First-principles data

Cd1 Pb4 Se3 Te2 in C2/m, #12 / DFT-PBEsol / volume: 28.9 Å³ per atom
Au1 Cu1 Si2 Y2 in P6̄m2, #187, point defect Zn_Cu, 1 in every 4 substituted / r²SCAN+rVV10 / substitutional energy: 0.06 eV
Ni3V2O8 in Cmce, Al substituting for V, 1 in 4 / DFT (r2SCAN) / substitutional energy: 2.14 eV
Mo2Al in P-3m1, neutral Al vacancy, 27-atom cell / HISS / DOS within ~0.4 eV of E_F: 0.365 states/eV per atom
Ga2 Ge4 Ir4 Sr1(001) in I4̄2m, #121, 13.4 Å thick film / DFT (LDA) / WF: 4.70 eV
Ag2 La1 Zn1(101̄0) in R3̄m, #166, 7.9 Å thick film / hybrid DFT (HSE06) / WF: 3.20 eV
Ge1 La5 Rh2 in Fmmm, #69, point defect Sn_Ge, 1 in every 4 substituted / DFT-PBEsol / substitutional energy: 0.01 eV
rhombohedral MoB₂, point defect Hf_Mo, 1 in every 8 substituted / SOGGA11 (remark: doubtful: it includes the strain energy of another functional's geometry) / substitutional energy: -0.74 eV
Cd2 Mg2 Se3 Te1 in R3m, #160, point defect As_Te, 1 in every 4 substituted / DFT (r2SCAN) / a-axis lattice constant: 4.309 Å / cell parameter along the c axis: 42.77 Å / average distance from the dopant site to its 4 nearest neighbors: 2.595 Å / volumetric strain based on volume per atom: -1.665 %
Ag2 Ba1 Ga1 Ge1(100) in P4/nmm, #129, 9.1 Å thick film / hybrid DFT (HSE06) (remark: doubtful: it includes the strain energy of another functional's geometry) / γ_surf: 0.76 J/m2
Pb1 Se5 Sn4 in C2/m, #12 / MACE-MPA-0 (machine-learned potential) / compression modulus: 46 GPa
Bi1 F1 S1(112̄0) in P6₃mc, #186, 6.0 Å thick film / hybrid DFT (HSE06) / electron affinity χ: 3.09 eV
Cu2Ge in P4/nmm, (001) surface, 11.9 Å film / rMS-RPBEl / calculated energy gap: 0.00 eV
Hg1 Mg1 Se2 Te2 Zn2 in C2, #5 / hybrid DFT (HSE06) / calculated energy gap: 1.78 eV
As1 Cd1 K1(100) in P4/nmm, #129, 4.5 Å thick film / DFT-PBEsol / γ_surf: 0.40 J/m2
F6 In1 Sc1 Sn1 in P3, #143, atomically thin sheet, layer count 2 / hybrid DFT (HSE06) / calculated energy gap: 3.23 eV
Ba2 H3 I1(112̄0) in P3̄m1, #164, 4.4 Å thick film / hybrid DFT (HSE06) / calculated energy gap: 3.99 eV
MnCo4Ga5 in P4/mmm, (110) surface, 4.0 Å film / DFT (LDA) (remark: doubtful: it includes the strain energy of another functional's geometry) / γ_surf: 2.14 J/m2
Co2 Fe6 Ni1 Pd3 in P4mm, #99 / MS0 / DOS within ~0.4 eV of E_F: 0.603 states/eV per atom / electron spin polarization in an energy window around E_F: -53.48 % / largest on-site spin moment: 3.119 μ_B
Cl1 S6 Se17 Zr12, atomically thin sheet / DFT (r2SCAN) / calculated largest energy gap near the Fermi level: 1.000 eV / calculated gap between the highest occupied and lowest unoccupied levels: 0.000 eV
Ca1 Rb1 Sb1(100) in P4/nmm, #129, 16.0 Å thick film / hybrid DFT (HSE06) / calculated energy gap: 1.63 eV
Al4 Cu2 Ir1 in Cmmm, #65, point defect Ag_Cu, with 25% silver / DFT (r2SCAN) / a-axis lattice constant: 6.145 Å / length of lattice vector b: 8.164 Å / cell parameter along the c axis: 4.130 Å / average distance from the dopant site to its 12 nearest neighbors: 2.743 Å / volumetric strain based on volume per atom: 3.325 %
Br2 Cl1 Tl3(001) in Immm, #71, 13.7 Å thick film / r²SCAN+rVV10 / electron affinity χ: 2.69 eV
Pt5PdTe12 in C2/m, neutral Pt vacancy (site 2 of 3), 36-atom cell, from the pure elements / rVV10 / formation energy: 1.96 eV